Computed values

Task: estimate the SCAN result for Ga₄PBi₃ (space group P4̄3m, #215).
Answer: average volume per atom 28.5 Å3/atom

Q: What does TM give for Sr2ZrPbO6 (space group Pmna)?
A: The electron effective mass m* is 0.41 m_0.